Computed values

SrMg3Al2Si2O10F2 (C2, monoclinic)
functional: hybrid DFT (HSE06)
E_f: -3.19 eV/atom

Ni2Be2P (P3m1, trigonal)
functional: DFT (r2SCAN)
E_f: -0.43 eV/atom